Compound, Case, Functional, Remark, Smallest bond length between Ta of the adsorbate and Al of the surface [Å], Shortest bond from adsorbate Ta to surface Ta [Å], Smallest bond length between I of the adsorbate and Al of the surface [Å], Intra-adsorbate Ta–I bond length [Å]
TaI adsorbed on Al-terminated Al3Ta(110) precovered with 9.3 C per nm², 1.4 nm² cell, rev-vdW-DF2, the surface itself rearranges; the layer rearranges into a lower form than its reference; the layer has a lower arrangement that the search missed; the search may have missed a lower arrangement of the layer; may include a further rebuilding of the surface, 2.69, 3.01, 2.97, 2.79